Simulation summary

Compound; Functional; Nearest-neighbour Al_ads–W_surf distance [Å]
atomic Al adsorbed on W(110); rev-vdW-DF2; 2.58